Computed values

* Hf diffusion along the (101̄1)[12̄10] symmetric tilt grain boundary in hcp Ru: RPBE (remark: the same calculation in r2SCAN missed its lab check) migration energy of the Hf–vacancy pair on Ru sites along [12̄10] 1.92 eV, migration energy of the Hf–vacancy pair on Ru sites along [101̄2̄] 2.70 eV
* rearranged form of bare monoclinic HfO2(001), recoil ejection of O from the surface, kick along the outward normal to the O atom, which has 4 O-Hf bonds to the surface and lies 2.13 Å below the highest atom, 1.06 nm² cell at 0 K: PBEsol on r2SCAN geometries (remark: not checked against measurements) frozen-geometry removal energy E_rem of neutral O 9.89 eV
* unstrained Si₀.₂₅Ge₀.₇₅(001) with an overlayer of SiO₂, Ge dangling bond (backed by two Ge and one Si) (charge 0; spin moment 1 μB; 0.5 Å into the Si0.25Ge0.75 from the interface; nearest its centre are Ge at 0.0 Å, Si at 2.5 Å and Ge at 2.5 Å) in a stack: PBEsol on HSE06 geometries (remark: atoms' shifts narrowly missed their lab check; one small model of the interface; the alloy is an ordered stand-in) defect-induced initial-state Ge 2p core-level shift for one atom 0.0 Å from the defect center -0.03 eV, defect-induced initial-state Si 2p core-level shift for one atom 2.5 Å from the defect center 0.01 eV, defect-induced Ge 2p BE shift without final-state effects (mean of 2 atoms 2.5 Å from the defect center) -0.01 eV, defect-induced initial-state O 1s core-level shift for one atom 3.3 Å from the defect center 0.02 eV, defect-induced O 1s BE shift without final-state effects (mean of 2 atoms 3.4 Å from the defect center) 0.01 eV, defect-induced initial-state O 1s core-level shift for one atom 3.5 Å from the defect center -0.03 eV
* beta-Si₃N₄, defect pair of Hf at the Si position and Si on the N site (HfSi–SiN), ground-state configuration in each charge state: DD-r2SCAN (remark: not checked against measurements) relaxation volume in charge state -2 with the Fermi level at the valence band maximum 14.7 Å³, relaxation volume of the defect with charge -2, electron chemical potential at the CBM 10.1 Å³